{"compound": "La4Ru3", "space_group": "C2/m", "method": "r2SCAN", "states at the Fermi level [per eV per atom]": 0.53}
{"compound": "ZrRh2Al5", "space_group": "I4/mmm", "method": "r2SCAN", "states at the Fermi level [per eV per atom]": 0.51}
{"compound": "Y8InSn5", "space_group": "I-4", "method": "r2SCAN", "states at the Fermi level [per eV per atom]": 0.54}
{"compound": "BiHfSnO6", "space_group": "P42nm", "method": "r2SCAN", "states at the Fermi level [per eV per atom]": 0.20}
{"compound": "Ti2TaCo3", "space_group": "P4/mmm", "method": "r2SCAN", "states at the Fermi level [per eV per atom]": 0.62}
{"compound": "La5Ge5Si2", "space_group": "C2/m", "method": "r2SCAN", "states at the Fermi level [per eV per atom]": 0.44}
{"compound": "Ca6GaSi2", "space_group": "Immm", "method": "r2SCAN", "states at the Fermi level [per eV per atom]": 0.51}
{"compound": "Sr2Al3Ge4", "space_group": "Cmce", "method": "r2SCAN", "states at the Fermi level [per eV per atom]": 0.32}
{"compound": "Ni3Pd2In8", "space_group": "Cmmm", "method": "r2SCAN", "states at the Fermi level [per eV per atom]": 0.43}
{"compound": "Sc2AsS", "space_group": "P63/mmc", "method": "r2SCAN", "states at the Fermi level [per eV per atom]": 0.47}
{"compound": "Y2Pt6B", "space_group": "P-3m1", "method": "r2SCAN", "states at the Fermi level [per eV per atom]": 0.16}
{"compound": "V5Fe", "space_group": "Cmmm", "method": "r2SCAN", "states at the Fermi level [per eV per atom]": 0.90}
{"compound": "KAu5", "space_group": "P6/mmm", "method": "r2SCAN", "states at the Fermi level [per eV per atom]": 0.22}
{"compound": "Ba2USe2S2", "space_group": "I4/mmm", "method": "r²SCAN+rVV10", "states at the Fermi level [per eV per atom]": 0.26}
{"compound": "EuGdAuTe3", "space_group": "P21/m", "method": "r²SCAN+rVV10", "states at the Fermi level [per eV per atom]": 0.17}
{"compound": "SrCaPd4Sn2", "space_group": "P-6m2", "method": "r2SCAN", "states at the Fermi level [per eV per atom]": 0.50}
{"compound": "Hf2Mn5B4", "space_group": "Fmmm", "method": "r2SCAN", "states at the Fermi level [per eV per atom]": 0.46}
{"compound": "MnPt3Al", "space_group": "C2/c", "method": "r2SCAN", "states at the Fermi level [per eV per atom]": 0.33}
{"compound": "InHfSe2", "space_group": "R3m", "method": "r²SCAN+rVV10", "states at the Fermi level [per eV per atom]": 0.43}
{"compound": "NiZn3", "space_group": "Pm-3m", "method": "r2SCAN", "states at the Fermi level [per eV per atom]": 0.34}
{"compound": "CmCu2P2", "space_group": "P-3m1", "method": "r2SCAN", "states at the Fermi level [per eV per atom]": 0.48}
{"compound": "La4Ir3Ga16", "space_group": "P4/mmm", "method": "r2SCAN", "states at the Fermi level [per eV per atom]": 0.16}
{"compound": "VFeNi6", "space_group": "P4/mmm", "method": "r2SCAN", "states at the Fermi level [per eV per atom]": 0.37}
{"compound": "LuCr4Al8", "space_group": "I4/mmm", "method": "r2SCAN", "states at the Fermi level [per eV per atom]": 0.30}
{"compound": "La2ThRe2N6", "space_group": "I4/mmm", "method": "r2SCAN", "states at the Fermi level [per eV per atom]": 0.24}
{"compound": "Y3PtAl3", "space_group": "C2/m", "method": "r2SCAN", "states at the Fermi level [per eV per atom]": 0.56}
{"compound": "SrRh6GeAs3", "space_group": "P-6m2", "method": "r2SCAN", "states at the Fermi level [per eV per atom]": 0.44}
{"compound": "VCuGaAl", "space_group": "Pmmm", "method": "r2SCAN", "states at the Fermi level [per eV per atom]": 0.29}
{"compound": "Ba2ZnGe2", "space_group": "C2/m", "method": "r2SCAN", "states at the Fermi level [per eV per atom]": 0.040}
{"compound": "SrMgSn2", "space_group": "Pnma", "method": "r2SCAN", "states at the Fermi level [per eV per atom]": 0.19}
{"compound": "Mn2AgAu6", "space_group": "C2/m", "method": "r2SCAN", "states at the Fermi level [per eV per atom]": 0.29}
{"compound": "La2Rh3IrGa4", "space_group": "P-4m2", "method": "r2SCAN", "states at the Fermi level [per eV per atom]": 0.43}